DFT-r2SCAN predicts that Al3Ni2Pt (P-3m1) has a shear modulus of elasticity of 61.1 GPa, a Young's modulus of 165 GPa, a Poisson ratio (ν) of 0.35, a mass density of 8.57 g/cc, a modulus of hydrostatic compression of 185 GPa and an A^U of 3.7.